[HSE06 on r²SCAN geometries] diamond:Tl (Fd-3m host, 1.56% Tl occupancy of the C sites, 2.8×10²¹ dopants per cm³), periodic neutral impurities, r2SCAN lattice of the undoped host, spin-orbit coupling neglected (remark: not checked against measurements; the valence band edge is ill-defined): calculated E − E_VBM of the second-lowest minority-spin impurity band in the gap, band average = 1.50 eV, calculated bottom of the second-lowest minority-spin impurity band in the gap above the valence band edge = 1.32 eV, calculated top of the second-lowest in-gap impurity band (minority spin) vs. VBM = 1.79 eV, filling fraction of the second-lowest in-gap impurity band in the minority-spin channel = 52 %, localisation on Tl of the second-lowest minority-spin in-gap impurity band = 27 %, proportion of the second-lowest in-gap impurity band localised on the neighbours of Tl (minority spin) = 36 %
[HSE06 on r²SCAN geometries] P63mc phase of GaN incorporating 1.2×10²¹ Ca atoms per cm³ in place of 2.78% of its Ga atoms, periodic neutral impurities, r2SCAN lattice of the undoped host, spin-orbit coupling neglected (remark: not checked against measurements; the valence band edge is ill-defined): calculated E − E_VBM of the second-lowest minority-spin impurity band in the gap, band average = 0.50 eV, calculated bottom of the second-lowest minority-spin impurity band in the gap above the valence band edge = 0.45 eV, calculated top of the second-lowest in-gap impurity band (minority spin) vs. VBM = 0.51 eV, filling fraction of the second-lowest in-gap impurity band in the minority-spin channel = 15 %, localisation on Ca of the second-lowest minority-spin in-gap impurity band = 8 %, proportion of the second-lowest in-gap impurity band localised on the neighbours of Ca (minority spin) = 49 %